[GGA-PBEsol] YCdGe [P63/mmc] (remark: without LO-TO splitting): highest phonon wavenumber at q = 0 (without LO–TO splitting) = 210 cm-1